Simulation summary

formula & system & method & remark & Bader charge of the Al atom [e] & total Bader charge of the ligands [e] & outward displacement of the Al atom [Å] & length of the Al atom's shortest bond to the surface [Å] & number of the Al atom's remaining bonds to the surface \\
\hline
fluorinated α-Al2O3 (0001) surface with an F coverage of 10.2 nm⁻² & top Al atom (originally bonded to 3 F and 3 O) carrying 2 H (the surface has 2 F fewer), for a reconstructed variant of the surface, lateral cell area 1.37 nm² & r2SCAN+rVV10 & a state may be metastable; the starting site has a lower form; the surface has many rebuilt forms, and lower ones may exist & 2.45 & -1.55 & -0.62 & 1.77 & 2 \\